Computed values

[HSE06 ΔSCF on r2SCAN+rVV10 geometries] bare Si(100), with buckled dimers (p(2×2)), Mo atom (bonded to 2 O and 2 Cl) of intact adsorbed MoO2Cl2, coverage 0.85 per nm² (remark: its lab check passed, but had no case like this; its calibration, in a metal, may not carry over; at best metastable, as a reacted form is lower; less sure, as electrons probably drifted into a level that the hole pulls down; about the mean of a spin-split line; less sure for a transition metal in a compound): Mo 3d5/2 BE (vs. E_vac of the adsorbate-free surface, one-point calibration to experiment) = 235.00 eV
[PBEsol ΔSCF on r2SCAN+rVV10 geometries] adsorbate-free Cu (110) facet, Mo atom (in ClMoO2; bonded to 2 O and Cl, and to 2 Cu of the surface) of the adsorbed product of the step MoO2Cl2 → MoO2Cl* + Cl*, surface coverage 0.93 nm⁻² (remark: its lab check passed, but had no case like this; not fully relaxed in its magnetic state; its calibration, in a metal, may not carry over; the product may have lower forms; less sure for a transition metal in a compound): Mo 3d5/2 binding energy (referenced to the Fermi level, calibrated to one measured line) = 228.93 eV